[HSE] 2H-AlN, C-on-Al substitution (C_Al), charge +2, spin 1/2, about Cs symmetry, nucleus: Al with 4 N at 1.89 to 1.90 Å, 4.61 Å from the atom with the most spin, mean of 2 alike (remark: the isotropic part lacks core polarization): ²⁷Al isotropic hyperfine coupling constant = 4.51 MHz, axial part b of the aluminum-27 hyperfine interaction (A∥ = A_iso + 2b) = 1.16 MHz
[r²SCAN on HSE06 geometries] corundum (Al₂O₃), Mg–H defect pair (Mg_Al–Hᵢ), charge +2, spin 1, about C1 symmetry, nucleus: Al with 6 O at 1.83 to 2.01 Å, 1.99 Å from the atom with the most spin (remark: the isotropic part lacks core polarization): ²⁷Al isotropic hyperfine coupling constant = -12.2 MHz, axial part b of the aluminum-27 hyperfine interaction (A∥ = A_iso + 2b) = -0.39 MHz
[PBEsol on HSE06 geometries] m-HfO₂, Al–vacancy defect pair (Al_Hf–V_O), charge 0, spin 1/2, on the O site with 3 Hf at a mean 2.08 Å, about C1 symmetry, nucleus: Al with 5 O at 1.84 to 2.05 Å, part of the defect, 4.31 Å from the atom with the most spin (remark: the isotropic part lacks core polarization): ²⁷Al isotropic hyperfine coupling constant = 55.0 MHz, axial part b of the aluminum-27 hyperfine interaction (A∥ = A_iso + 2b) = 3.04 MHz
[HSE] rutile TiO2 (P42/mnm), Al on Ti's site next to a vacancy of O, charge +2, spin 1/2, about C1 symmetry, nucleus: Al with 5 O at 1.77 to 1.92 Å, part of the defect, 1.92 Å from the atom with the most spin (remark: the isotropic part lacks core polarization): ²⁷Al isotropic hyperfine coupling constant = -21.2 MHz, axial part b of the aluminum-27 hyperfine interaction (A∥ = A_iso + 2b) = 1.19 MHz
[DD-PBE0 on HSE06 geometries] Si2N2O (Cmc21), Al on Si's site, charge 0, spin 1/2, about C1 symmetry, nucleus: Al with 1 O at 1.69 Å and 3 N at 1.80 to 1.93 Å, part of the defect, 1.93 Å from the atom with the most spin (remark: the isotropic part lacks core polarization): ²⁷Al isotropic hyperfine coupling constant = -21.1 MHz, axial part b of the aluminum-27 hyperfine interaction (A∥ = A_iso + 2b) = 0.63 MHz
[DD-PBE0 on HSE06 geometries] diamond cubic Si, Al–Fe defect pair (Al_Si–Feᵢ), charge +1, spin 2, about Cs symmetry, nucleus: Al with 4 Si at 2.37 to 2.51 Å and 1 Fe at 2.45 Å, part of the defect, 2.45 Å from the atom with the most spin (remark: the isotropic part lacks core polarization): ²⁷Al isotropic hyperfine coupling constant = -4.63 MHz, axial part b of the aluminum-27 hyperfine interaction (A∥ = A_iso + 2b) = 1.42 MHz
[PBEsol on HSE06 geometries] β-Si₃N₄, Al–O defect pair (Al_Si–Oᵢ), charge +1, spin 1, about C1 symmetry, nucleus: Al with 4 N at 1.79 to 1.95 Å and 1 O at 1.92 Å, part of the defect, 1.88 Å from the atom with the most spin (remark: the isotropic part lacks core polarization): ²⁷Al isotropic hyperfine coupling constant = -14.8 MHz, axial part b of the aluminum-27 hyperfine interaction (A∥ = A_iso + 2b) = -0.19 MHz
[r²SCAN on HSE06 geometries] β-Ga₂O₃ (#12), Al–O defect pair (Al_Ga–Oᵢ), charge -1, spin 1/2, on the Ga site with 6 O at a mean 2.00 Å, about C1 symmetry, nucleus: Al with 6 O at 1.81 to 2.02 Å, part of the defect, 3.47 Å from the atom with the most spin (remark: this charge is never the stable one; the isotropic part lacks core polarization): ²⁷Al isotropic hyperfine coupling constant = -3.21 MHz, axial part b of the aluminum-27 hyperfine interaction (A∥ = A_iso + 2b) = 0.97 MHz